When C14H26MnO20S2 [P-1, triclinic] is calculated with r2SCAN+U+rVV10, the average QTAIM charge of Mn is 1.63 e, the average QTAIM charge of H is 0.52 e, the average QTAIM charge of C is 0.30 e, the average QTAIM charge of O is -1.30 e and the average QTAIM charge of S is 3.37 e.
We ran r2SCAN+U on Pb2VO(AsO4)2 [P21/c] and found that its CBM effective mass is 3.50 m_e.
When Sr2Ag6Al3 [R-3c, rhombohedral] is calculated with r²SCAN, the volume-specific absorption cross-section σ_abs/V of a small sphere in H₂O (400–700 nm) is 22 μm²/μm³ and the volume-specific absorption cross-section σ_abs/V of a small sphere in H₂O (700–1350 nm) is 4.2 μm²/μm³.
When In3Si23 [Pm-3n, cubic] is calculated with r²SCAN, the ħω_p is 2.28 eV, the rms Fermi velocity ⟨v_F²⟩^(1/2) is 4.37 ×10⁵ m/s and the ρ0λ product is 44.0 ×10⁻¹⁶ Ω m².
When BiInS3 [Pnma] is calculated with r2SCAN+rVV10, the dE_g/dP is -49.2 meV/GPa, the calculated V(dE_g/dV) is 2.12 eV, the calculated V(∂Eg^dir/∂V) is 1.85 eV and the bulk modulus is 43.1 GPa.
We ran r²SCAN on CaY2Au [Cmcm] and found that its net spin magnetisation including spin-orbit coupling is 1.06 μB per formula unit.
When Ba4CuGa3 [Pmm2, orthorhombic] is calculated with r²SCAN, the calculated band gap Eg is 0.00 eV.
When V3P6O20 [C2221] is calculated with r2SCAN+U, the effective mass of holes in the b direction is 16 m_e, the effective mass of holes in the a direction is 18 m_e and the mh* (∥ c) is 49 m_e.
When La6PtSe2S3 [C2/m, monoclinic] is calculated with HSE, the calculated band gap with SOC is 0.00 eV.
When La2Pd4AgP3 [P-4m2, tetragonal] is calculated with r²SCAN, the reflectance trough wavelength is 550 nm and the dip reflectivity R_dip is 40 %.
We ran r2SCAN+rVV10 on C20H26MnN4O12S2 [P-1, triclinic] and found that its magnetic moment per atom is 0.08 Bohr magnetons per atom.
We ran r²SCAN on Sr2ZnRhO5 [Cmc21, orthorhombic] and found that its NN Zn–O separation is 1.87 angstrom, its NN Rh–O separation is 1.98 angstrom and its NN Sr–O separation is 2.45 angstrom.